Computed values

Calculations on an interstitial Li atom in 3C-SiC (F-43m) (defects of charge +1 at 1 × 10²⁰ cm⁻³, no scattering by free electrons or holes) with HSE06 (partly with r2SCAN force constants) + T-matrix and Boltzmann transport (remark: the same calculation in r2SCAN missed its lab check on dopants that give free carriers; the defect's scattering is probably a little low) yield a mean phonon-defect scattering rate τ⁻¹ at 2 THz from the force-constant perturbation VK alone of 0.034 ns⁻¹, a mean phonon-defect scattering rate τ⁻¹ at 3 THz from the force-constant perturbation VK alone of 0.19 ns⁻¹, a mean phonon-defect scattering rate τ⁻¹ at 4 THz from the force-constant perturbation VK alone of 0.67 ns⁻¹, a mean phonon-defect scattering rate τ⁻¹ at 6 THz from the force-constant perturbation VK alone of 3.7 ns⁻¹, a mean phonon-defect scattering rate τ⁻¹ at 8 THz from the force-constant perturbation VK alone of 17 ns⁻¹ and a mean phonon-defect scattering rate τ⁻¹ at 12 THz from the force-constant perturbation VK alone of 62 ns⁻¹.
With HSE06 (partly with r2SCAN force constants) + T-matrix and Boltzmann transport, we obtain for a La substitutional on B in BN (F-43m) (with 1 × 10²⁰ cm⁻³ of charge-neutral defects) (remark: the same calculation in r2SCAN missed its lab check; from a small supercell, whose images affect the defect strongly) a mean phonon-defect scattering rate τ⁻¹ at 3 THz from the force-constant perturbation VK alone of 0.73 ns⁻¹, a mean phonon-defect scattering rate τ⁻¹ at 4 THz from the force-constant perturbation VK alone of 2.5 ns⁻¹, a mean phonon-defect scattering rate τ⁻¹ at 6 THz from the force-constant perturbation VK alone of 17 ns⁻¹, a mean phonon-defect scattering rate τ⁻¹ at 8 THz from the force-constant perturbation VK alone of 84 ns⁻¹, a mean phonon-defect scattering rate τ⁻¹ at 12 THz from the force-constant perturbation VK alone of 290 ns⁻¹ and a mean phonon-defect scattering rate τ⁻¹ at 16 THz from the force-constant perturbation VK alone of 170 ns⁻¹.